Calculated properties

compound  symmetry  case  theory  remark  result
HfZrO4  Pc  Y on Hf's site next to Y on Zr's site, polar orthorhombic phase, Hf and Zr in alternate (001) planes, charge 0, atom: Y with 8 O at 2.15 to 3.03 Å, part of the defect  r²SCAN ΔSCF  such values missed their lab check, which had only other elements  Y 3d XPS chemical shift vs. Y on the Hf site (q = -1) 0.12 eV; initial-state Y 3d binding-energy shift with respect to the Y_Hf defect with charge -1 0.10 eV; core-hole screening contribution to the Y 3d binding-energy shift with respect to substitutional Y_Hf with charge -1 0.02 eV
(Mg, Zr) co-doped layered hexagonal AlN with 16.7% Mg and 16.7% Zr on the cation sites, layers held flat  -  wz (0001) in-plane lattice, ε∥ = +3%, 1 SQS, Al32Mg8Zr8N48  LDA  not checked against measurements  total energy relative to the wurtzite-structure film 56.3 meV per formula unit
non-crystalline La2Si2O7  -  reaction Si-O + HCl → Si-Cl + H-O of one molecule with one Si-O bond, for one 1.61 Å Si–O bond chosen for a low-energy transition state, attacked Si bonded to 4 O, leaving O bonded to 1 Si and 2 La at 99° and 109° to that bond  PBE0-D3(BJ) on r²SCAN+rVV10 geometries  a learned potential made the glass; the molecule falls apart with no barrier; the attacked bond doesn't fully break  calculated zone-centre energy gap of the cell at the product geometry 6.70 eV
amorphous organosilicate dielectric (SiCOH) with a CH2 bridge fraction of 0.25 (model composition Si32C16O48H32)  -  reaction Si-O + CH3OH → Si-OCH3 + H-O of one molecule with one Si-O bond, attack at the Si of one SiO3C1 unit, 1.62 Å bond taken as typical, leaving O shared by 2 Si with a bridging angle of 133°  PBE0-D3(BJ) on r²SCAN+rVV10 geometries  the glass is a bond-switching model; the highest of 2 saddles  calculated Γ-point band gap of the cell at the transition state 7.29 eV